Calculated properties

We ran HSE06 on Al on Ga's site next to Be on Ga's site in β-Ga2O3 in C2/m (charge 0, spin 1/2, on the Ga site with 4 O at a mean 1.84 Å and the Ga site with 6 O at a mean 2.00 Å, about C1 symmetry, nucleus: O with 1 Be at 1.60 Å and 2 Ga at 1.83 to 1.94 Å, 2.7 Å from the atom with the most spin, the higher in isotropic coupling's size of 2 such) and found that its p contribution to the site's PAW-sphere spin magnetisation is 0.019 electrons.

When the La_Hf–Sc_Hf center in HfO4Zr in Pc (polar orthorhombic phase, Hf and Zr in alternate (001) planes, charge -1, spin 1/2, about C1 symmetry, nucleus: O with 2 Hf at 2.05 to 2.15 Å and 1 Zr at 2.15 Å, 4.55 Å from the atom with the most spin) is calculated with HSE06 (remark: this charge is never the stable one), the p contribution to the site's PAW-sphere spin magnetisation is 0.021 electrons.

We ran HSE06 on the S_O–V_O center in monoclinic HfO2 (charge +1, spin 1/2, on the O site with 3 Hf at a mean 2.08 Å and the O site with 3 Hf at a mean 2.08 Å, about C1 symmetry, nucleus: O with 4 Hf at 2.10 to 2.29 Å, 2.15 Å from the atom with the most spin) and found that its p contribution to the site's PAW-sphere spin magnetisation is 0.014 electrons.

When Ca on Al's site next to interstitial H in α-Al2O3 in R-3c (charge +2, spin 1, about C1 symmetry, nucleus: O with 4 Al at 1.88 to 2.12 Å and 1 O at 2.14 Å, 7.11 Å from the atom with the most spin) is calculated with HSE06, the p contribution to the site's PAW-sphere spin magnetisation is 0.396 electrons.

When the Cd_Al defect in wurtzite AlN (charge +1, spin 1, about C1 symmetry, nucleus: N with 3 Al at 1.85 to 1.90 Å and 1 Cd at 2.11 Å, 3.47 Å from the atom with the most spin) is calculated with HSE06, the p contribution to the site's PAW-sphere spin magnetisation is 0.212 electrons.

When the Mn_Zr defect in baddeleyite (O2Zr) (charge -2, spin 5/2, about C1 symmetry, nucleus: O with 2 Zr at 1.98 to 2.01 Å and 1 Mn at 2.24 Å, 2.24 Å from the atom with the most spin) is calculated with HSE06, the p contribution to the site's PAW-sphere spin magnetisation is 0.022 electrons.